First-principles data

crystal, system, theory, remark, min. Ru-Al bond distance [Å], longest Ru–Al bond length [Å], smallest bond length d(Ru–Ru) [Å], d_max(Ru–Ru) [Å], ruthenium–chlorine bond distance to the adsorbate [Å]
bare RuAl(110), "surface Ru atom (bonded to 6 Al and 4 Ru, and to Cl of the adsorbate; 0.1 Å above the adsorbate-free surface's top heavy atom; one of 2 alike) beside intact adsorbed SOCl2, coverage 1.00 per nm²", r2SCAN+rVV10, "partly dissociated, with a bond stretched by over 18%; at best metastable, as a reacted form is lower", 2.53, 2.64, 2.92, 3.11, 2.39